Calculated properties

r2SCAN+rVV10 predicts that C28H26N4NiS4 (#2) has an electrons per atom (filled shells, C 2p) of 2.7, a band centre from the valence band top (filled shells, C 2p) of -5.80 eV, an electrons per atom (filled shells, S 3p) of 4.3 and a band centre from the valence band top (filled shells, S 3p) of -3.27 eV.

r2SCAN+rVV10 gives NH4N5 (Pcca) an electrons per atom (filled shells, N 2p) of 3.4, a band centre from the valence band top (filled shells, N 2p) of -3.72 eV, an electrons per atom (filled shells, H 1s) of 0.5 and a band centre from the valence band top (filled shells, H 1s) of -6.42 eV.

r2SCAN gives TaNb6Ga (#200) an electrons per atom (filled shells, Ta 5d) of 3.8, a band centre from the Fermi level (filled shells, Ta 5d) of -1.87 eV, an electrons per atom (filled shells, Nb 4d) of 4.2, a band centre from the Fermi level (filled shells, Nb 4d) of -1.79 eV, an electrons per atom (filled shells, Ga 4s) of 1.1 and a band centre from the Fermi level (filled shells, Ga 4s) of -6.89 eV.

r2SCAN predicts that La2NiCu5 (#63) has an electrons per atom (filled shells, La 5d) of 2.5, a band centre from the Fermi level (filled shells, La 5d) of -2.48 eV, an electrons per atom (filled shells, La 4f) of 0.2, a band centre from the Fermi level (filled shells, La 4f) of -1.88 eV, an electrons per atom (filled shells, Ni 3d) of 8.9 and a band centre from the Fermi level (filled shells, Ni 3d) of -1.47 eV.